According to r²SCAN on r²SCAN+rVV10 geometries, a C atom (in C4H10Ga; bonded to 2 H, C and Ga; one of 2 alike) of the adsorbed product of the step GaEt3 → GaEt2* + Et* on bare m-HfO$_{2}$($\bar{1}$11) surface (adsorbed at an areal density of 0.76/nm²) (remark: the product may have lower forms) has a net Bader charge of the carbon atom in the ground state of -0.35 e, a Bader charge on C in the core-hole state, including the charge of the hole of -1.16 e and a Bader electrons gained by the adsorbate upon core-hole creation (overestimates the charge transfer) of 0.16. According to r²SCAN on r²SCAN+rVV10 geometries, a C atom (in C2H3O2; bonded to 2 O and C) of reacted acetic acid (split into C2H3O2 (on Zn) and H (on O)) on clean (10$\bar{1}$0) surface of wurtzite ZnO (adsorbed at an areal density of 0.75/nm²) (remark: other products may be lower; less sure, as electrons probably drifted into a level that the hole pulls down) has a Bader charge on C in the core-hole state, including the charge of the hole of 0.47 e and a Bader electrons gained by the adsorbate upon core-hole creation (overestimates the charge transfer) of 0.33. At the r²SCAN on r²SCAN+rVV10 geometries level, a C atom (bonded to O and 3 C; one of 4 alike) of intact adsorbed Hf(OtBu)4 on pristine Cu(111) (adsorbed at an areal density of 0.67/nm²) shows a net Bader charge of the carbon atom in the ground state of 0.58 e and a full span of initial-state C 1s XPS shifts within the set of like atoms (highest − lowest) of 0.06 eV. At the r²SCAN on r²SCAN+rVV10 geometries level, a C atom (in C12H10Co2O6; bonded to O and Co; one of 5 alike) of reacted dicobalt hexacarbonyl tert-butylacetylene (rearranged) on Mo(110) with one threefold-site O atom per two top-layer Mo atoms (2×1 periodicity) (adsorbed at an areal density of 0.55/nm²) (remark: other products may be lower) shows a net Bader charge of the carbon atom in the ground state of 1.00 e, a Bader charge on C in the core-hole state, including the charge of the hole of 0.37 e, a Bader electrons gained by the adsorbate upon core-hole creation (overestimates the charge transfer) of 0.82 and a full span of initial-state C 1s XPS shifts within the set of like atoms (highest − lowest) of 0.46 eV. According to r²SCAN on r²SCAN+rVV10 geometries, a C atom (in C5H7NiO2; bonded to H and 2 C) of the adsorbed product of the step Si-H* + Ni(acac)2 → Si-Ni(acac)* + Hacac on Si(100)-(2×1), with one H on each dimer atom (coverage 0.85 per nm²) (remark: the product may have lower forms) has a net Bader charge of the carbon atom in the ground state of 0.05 e, a Bader charge on C in the core-hole state, including the charge of the hole of -1.26 e and a Bader electrons gained by the adsorbate upon core-hole creation (overestimates the charge transfer) of 0.34. At the r²SCAN on r²SCAN+rVV10 geometries level, a C atom (in C8H21N3Ta; bonded to N and 3 C) of the adsorbed product of the step N-Ta(NtBu)(NEt2)2* + NH3 → N-Ta(NtBu)(NH2)(NEt2)* + HNEt2 (earlier: Ta(NtBu)(NEt2)3 binds at N-H and loses NEt2 as HNEt2) on Si$_{3}$N$_{4}$(0001) (β phase, NH$_{2}$: 6.0 nm⁻², NH: 6.0 nm⁻²) (adsorbed at an areal density of 0.67/nm²) (remark: the product may have lower forms) shows a net Bader charge of the carbon atom in the ground state of 0.49 e, a Bader charge on C in the core-hole state, including the charge of the hole of -0.65 e and a Bader electrons gained by the adsorbate upon core-hole creation (overestimates the charge transfer) of 0.12. According to r²SCAN on r²SCAN+rVV10 geometries, a C atom (in a molecule with no bond to the surface; bonded to 3 H and Si; one of 2 alike) of intact adsorbed SiMe2Cl2 on amorphous SiO2 with 4.1 OH per nm² (coverage 0.69 per nm²) (remark: one small patch, and a learned potential made the glass; the surface is metastable, as it has a lower form) has a net Bader charge of the carbon atom in the ground state of -0.84 e, a Bader charge on C in the core-hole state, including the charge of the hole of -1.40 e and a Bader electrons gained by the adsorbate upon core-hole creation (overestimates the charge transfer) of 0.05. At the r²SCAN on r²SCAN+rVV10 geometries level, a C atom (bonded to 3 F, and to O of the surface) of intact adsorbed CF3 on (2×2)-O_fcc/Ir(111) at θ_O = 0.25 (adsorbed at an areal density of 0.98/nm²) (remark: a bond of the surface opens) shows a net Bader charge of the carbon atom in the ground state of 2.45 e, a Bader charge on C in the core-hole state, including the charge of the hole of 1.26 e and a Bader electrons gained by the adsorbate upon core-hole creation (overestimates the charge transfer) of 1.13. At the r²SCAN on r²SCAN+rVV10 geometries level, a C atom (in C4H13N2Si; bonded to 3 H and N; 4.1 Å above the adsorbate-free surface's top heavy atom; one of 3 alike) of the adsorbed product of the step O-H* + SiH(NMe2)3 → O-SiH(NMe2)2* + HNMe2 on hydroxylated anatase TiO$_{2}$(001) surface (4.7 terminal OH/nm²) (adsorbed at an areal density of 0.78/nm²) (remark: the real surface's full reconstruction is left out; the product may have lower forms) shows a net Bader charge of the carbon atom in the ground state of 0.35 e, a Bader charge on C in the core-hole state, including the charge of the hole of -0.74 e, a Bader electrons gained by the adsorbate upon core-hole creation (overestimates the charge transfer) of 0.10 and a full span of initial-state C 1s XPS shifts within the set of like atoms (highest − lowest) of 0.26 eV. According to r2SCAN, the aluminum–chlorine complex ($\mathrm{Al_{Si}}$–$\mathrm{Cl_{C}}$) in 4H-carborundum (4H polytype, -2 charge state, C site with 4 Si neighbors at 1.88–1.90 Å and Si site with 4 C neighbors at 1.88–1.89 Å) has a mean QTAIM charge q(C) of 2 atoms 4.0 Å from the centre of the defect of -2.77 e and a Bader effective charge of an individual C atom at a distance of 5.6 Å from the defect center of -2.76 e. According to r²SCAN on r²SCAN+rVV10 geometries, a C atom (in C3H9Si; bonded to 3 H and Si, and to Re of the surface) of the adsorbed product of the step SiMe3(NMe2) → SiMe3* + NMe2* on pristine Re(0001) (adsorbed at an areal density of 0.95/nm²) (remark: the product may have lower forms) has a net Bader charge of the carbon atom in the ground state of -0.77 e, a Bader charge on C in the core-hole state, including the charge of the hole of -1.38 e and a Bader electrons gained by the adsorbate upon core-hole creation (overestimates the charge transfer) of 0.59. According to r²SCAN on r²SCAN+rVV10 geometries, a C atom (bonded to O and Mo; C-O 1.21 Å, C-Mo 1.95 Å; one of 2 alike) of intact adsorbed Mo(CO)6 on clean (10$\bar{1}$0) surface of AlN (adsorbed at an areal density of 1.08/nm²) (remark: a bond of the surface opens) has a net Bader charge of the carbon atom in the ground state of 0.66 e, a Bader charge on C in the core-hole state, including the charge of the hole of 0.08 e, a Bader electrons gained by the adsorbate upon core-hole creation (overestimates the charge transfer) of 0.31 and a full span of initial-state C 1s XPS shifts within the set of like atoms (highest − lowest) of 0.06 eV. At the r²SCAN on r²SCAN+rVV10 geometries level, a C atom (in C2H5; bonded to 2 H and C, and to Ga of the surface) of reacted AlEt3 (split into C4H10Al (on Ga and O) and C2H5 (on Ga)) on bare (010) face of beta-Ga$_{2}$O$_{3}$ (adsorbed at an areal density of 0.73/nm²) (remark: the surface is metastable, as it has a lower form; other products may be lower) shows a net Bader charge of the carbon atom in the ground state of -0.35 e, a Bader charge on C in the core-hole state, including the charge of the hole of -1.19 e and a Bader electrons gained by the adsorbate upon core-hole creation (overestimates the charge transfer) of 0.41. At the r²SCAN on r²SCAN+rVV10 geometries level, a C atom (in C2H5Zn; bonded to 3 H and C) of the adsorbed product of the step O-H* + ZnEt2 → O-ZnEt* + C2H6 on GaAs(110) slab with each top Ga terminated by a single OH and each top As by a single H (adsorbed at an areal density of 0.74/nm²) (remark: the surface is metastable, as it has a lower form; the product may have lower forms) shows a net Bader charge of the carbon atom in the ground state of 0.06 e, a Bader charge on C in the core-hole state, including the charge of the hole of -1.05 e and a Bader electrons gained by the adsorbate upon core-hole creation (overestimates the charge transfer) of 0.13. According to r²SCAN on r²SCAN+rVV10 geometries, a C atom (bonded to 3 H and Si; one of 6 alike) of intact adsorbed SiMe3(NHSiMe3) on clean (110) surface of InP (adsorbed at an areal density of 0.68/nm²) has a net Bader charge of the carbon atom in the ground state of -0.69 e, a Bader charge on C in the core-hole state, including the charge of the hole of -1.40 e, a Bader electrons gained by the adsorbate upon core-hole creation (overestimates the charge transfer) of 0.13 and a full span of initial-state C 1s XPS shifts within the set of like atoms (highest − lowest) of 0.31 eV. According to r²SCAN on r²SCAN+rVV10 geometries, a C atom (bonded to H, 2 C and Ni; one of 4 alike) of intact adsorbed NiCp2 on pristine Ru(0001) (adsorbed at an areal density of 0.99/nm²) (remark: partly dissociated, with a bond stretched by over 18%) has a net Bader charge of the carbon atom in the ground state of -0.06 e, a Bader charge on C in the core-hole state, including the charge of the hole of -1.22 e, a Bader electrons gained by the adsorbate upon core-hole creation (overestimates the charge transfer) of 0.88 and a full span of initial-state C 1s XPS shifts within the set of like atoms (highest − lowest) of 0.21 eV. According to r²SCAN on r²SCAN+rVV10 geometries, a C atom (bonded to 3 H and Si; one of 6 alike) of intact adsorbed SiMe3(NHSiMe3) on bare h-La$_{2}$O$_{3}$(0001) (adsorbed at an areal density of 0.83/nm²) (remark: a little less sure, as it converged slowly) has a Bader charge on C in the core-hole state, including the charge of the hole of -1.37 e and a Bader electrons gained by the adsorbate upon core-hole creation (overestimates the charge transfer) of 0.09. According to r²SCAN on r²SCAN+rVV10 geometries, a C atom (in a molecule with no bond to the surface; bonded to O and W; one of 6 alike) of intact adsorbed W(CO)6 on amorphous Al2O3 with 7.2 OH per nm² (coverage 0.90 per nm²) (remark: one small patch, and a learned potential made the glass; the surface is metastable, as it has a lower form; a bond of the surface opens) has a net Bader charge of the carbon atom in the ground state of 0.88 e, a Bader charge on C in the core-hole state, including the charge of the hole of 0.33 e, a Bader electrons gained by the adsorbate upon core-hole creation (overestimates the charge transfer) of 0.06 and a full span of initial-state C 1s XPS shifts within the set of like atoms (highest − lowest) of 0.17 eV. At the r²SCAN on r²SCAN+rVV10 geometries level, a C atom (in C4H13HfN2O; bonded to 3 H and N; one of 4 alike) of the adsorbed product of the step O-Hf(NMe2)3* + H2O → O-Hf(NMe2)2(OH)* + HNMe2 (earlier: Hf(NMe2)4 binds at O-H and loses NMe2 as HNMe2) on monoclinic ZrO$_{2}$($\bar{1}$11) hydroxylated to 4.5 bridged OH groups/nm² (adsorbed at an areal density of 0.75/nm²) (remark: the product may have lower forms) shows a net Bader charge of the carbon atom in the ground state of 0.35 e, a Bader charge on C in the core-hole state, including the charge of the hole of -0.77 e, a Bader electrons gained by the adsorbate upon core-hole creation (overestimates the charge transfer) of 0.15 and a full span of initial-state C 1s XPS shifts within the set of like atoms (highest − lowest) of 0.24 eV. At the r²SCAN on r²SCAN+rVV10 geometries level, a C atom (bonded to H, 2 C and Pt, and to Al of the surface) of intact adsorbed Pt(MeCp)Me3 on bare RuAl(110) (coverage 1.00 per nm²) (remark: partly dissociated, with a bond stretched by over 18%; at best metastable, as a reacted form is lower) shows a net Bader charge of the carbon atom in the ground state of -0.38 e, a Bader charge on C in the core-hole state, including the charge of the hole of -1.14 e and a Bader electrons gained by the adsorbate upon core-hole creation (overestimates the charge transfer) of 0.78. According to r²SCAN on r²SCAN+rVV10 geometries, a C atom (bonded to 3 H and C) of intact adsorbed EtSH on clean (10$\bar{1}$0) surface of GaN (adsorbed at an areal density of 1.01/nm²) (remark: at best metastable, as a reacted form is lower) has a net Bader charge of the carbon atom in the ground state of 0.05 e, a Bader charge on C in the core-hole state, including the charge of the hole of -1.11 e and a Bader electrons gained by the adsorbate upon core-hole creation (overestimates the charge transfer) of 0.14. According to r²SCAN on r²SCAN+rVV10 geometries, a C atom (bonded to H and 2 C; one of 3 alike) of intact adsorbed pyridine on a-Ta$_{2}$O$_{5}$ with OH coverage of 4.7 nm⁻² (adsorbed at an areal density of 0.79/nm²) (remark: one small patch, and a learned potential made the glass; the surface is metastable, as it has a lower form) has a net Bader charge of the carbon atom in the ground state of 0.04 e, a Bader charge on C in the core-hole state, including the charge of the hole of -1.23 e, a Bader electrons gained by the adsorbate upon core-hole creation (overestimates the charge transfer) of 0.12 and a full span of initial-state C 1s XPS shifts within the set of like atoms (highest − lowest) of 0.40 eV. According to r²SCAN on r²SCAN+rVV10 geometries, a C atom (bonded to O and Cr, and to Si and Ni of the surface) of intact adsorbed Cr(CO)6 on bare NiSi(010), in the setting Pnma, whose b is the shortest axis (coverage 0.89 per nm²) (remark: the thin slab distorts; the surface is metastable, as it has a lower form; at best metastable, as a reacted form is lower) has a net Bader charge of the carbon atom in the ground state of -0.39 e, a Bader charge on C in the core-hole state, including the charge of the hole of -0.83 e and a Bader electrons gained by the adsorbate upon core-hole creation (overestimates the charge transfer) of 1.00. According to r²SCAN on r²SCAN+rVV10 geometries, a C atom (in C2H6Ga; bonded to 3 H and Ga; one of 2 alike) of the adsorbed product of the step O-H* + GaMe3 → O-GaMe2* + CH4 on hydroxylated SnO$_{2}$(110) surface of rutile carrying 4.7 terminal plus 4.7 bridging OH per nm² (adsorbed at an areal density of 0.78/nm²) (remark: the product may have lower forms) has a net Bader charge of the carbon atom in the ground state of -0.45 e, a Bader charge on C in the core-hole state, including the charge of the hole of -1.25 e, a Bader electrons gained by the adsorbate upon core-hole creation (overestimates the charge transfer) of 0.15 and a full span of initial-state C 1s XPS shifts within the set of like atoms (highest − lowest) of 0.12 eV.